DFT results

amorphous InGaZnO4, O atom (bonded to 2 In, 1 Ga and 1 Zn; 3.59 Å from the defect) at interstitial H (charge -1; as a hydroxyl; nearest metals Ga at 2.5 Å, Ga at 2.7 Å, In at 2.8 Å, Ga at 3.2 Å and Zn at 3.2 Å)
functional: LAK on r2SCAN geometries
remark: such values missed their lab check; a learned potential made the glass; it may ionize in a larger cell; metals trap two of the electrons, and in HSE06 such forms are almost never as stable as charge +1; includes a lasting rearrangement of the glass
¹⁷O quadrupole coupling C_Q (eQV_zz/h): 2.45 MHz

a free-standing (001) film of 6 cation layers cut from tetragonal (P42/nmc) ZrO2, indexed on a 3.6 × 3.6 × 5.2 Å cell, with 2 × (O replaced by 2 F) on each face per 26 Å² cell
functional: HSE06 on r2SCAN+rVV10 geometries
remark: not checked against measurements
parent bulk phase energy with the monoclinic (P21/c) bulk set to zero: 95.3 meV per cation

reaction SbFBr(g) + e⁻ → SbF⁺(g) + Br(g) + 2e⁻
functional: PBE0-D3(BJ)//ωB97X-D3(BJ)
remark: not checked against measurements
thermochemical threshold E<sub>th</sub>(0 K): 11.52 eV

gaseous BuPO3H2, name: butylphosphonic acid
functional: CCSD(T)//ωB97X-D3(BJ)
remark: not checked against measurements; more diffuse functions might bind the anion more; the ion is at best metastable
adiabatic electron affinity EA_ad: -0.12 eV
negative-ion vertical detachment energy: 0.26 eV

Na-Al co-doped wurtzite ZnO with 16.7% Na and 16.7% Al on the cation sites, stress-free, one Zn<sub>32</sub>Na<sub>8</sub>Al<sub>8</sub>O<sub>48</sub> SQS, homogeneous ferroelectric reversal along the path through the layered-hexagonal nonpolar reference
functional: r2SCAN+rVV10
remark: not checked against measurements
activation barrier for ferroelectric switching: 66.5 meV per formula unit
energy of the switched state relative to the initial state, with the dopant sites unchanged: -4.0 meV per formula unit
half the switched polarization along c: 82.6 μC cm⁻²

cyclo[C(CH<sub>2</sub>CH<sub>3</sub>)(O)CHCHCHCH](ad) → C5H4Et(ad) + O(ad) on cobalt (0001)
functional: harmonic transition-state theory on RPBE//rev-vdW-DF2
base-10 logarithm of the forward reaction rate constant in s⁻¹ at 200 °C: 9.2
base-10 logarithm of the forward reaction rate constant in s⁻¹ at 300 °C: 9.9
base-10 logarithm of the forward reaction rate constant in s⁻¹ at 400 °C: 10.4
log10 of the reverse rate constant in s⁻¹ at 300 °C, per site at unit coverages: -0.2

AlMe2Cl adsorbed on a free monolayer of h-BN, undissociated, 0.74 molecules/nm²
functional: ωB97M-V//r2SCAN+rVV10
remark: not checked against measurements; counts from the monomer, though the vapour can be largely dimers
adsorption energy, defined as E(adsorbate/surface) − E(surface) − E(free adsorbate): -0.70 eV

the reaction SiI3CH3* → SiI2CH3* + I* on Si-terminated tetragonal WSi2(112)
functional: RPBE//rev-vdW-DF2
remark: not checked against measurements
ΔE<sub>rxn</sub> (species adsorbed separately): -1.57 eV